DFT-HSE06 predicts that an O vacancy with 2 N in place of 2 O beside it near the interface of orthorhombic Hf0.5Zr0.5O2(100) on amorphous SiO2 (0.3 Å into the orthorhombic Hf0.5Zr0.5O2 from interface 1) (remark: one site in one model; a metastable level; includes a wider rearrangement of the stack; this method missed its lab check) has a Fermi energy, from the orthorhombic Hf0.5Zr0.5O2 VBM, at which charge states +3 and +2 are equally stable of 1.95 eV.
DFT-r2SCAN predicts that an O vacancy close to the o-Hf0.5Zr0.5O2(100)/a-Al2O3 heterointerface (5.1 Å into the amorphous Al2O3 from interface 2, at a site bonded to 3 Al) (remark: one site in one model; a metastable level in HSE06; a lower structure may be missing; the same calculation in HSE06 missed its lab check) has a Fermi energy, from the orthorhombic Hf0.5Zr0.5O2 VBM, at which charge states +2 and +1 are equally stable of 2.43 eV.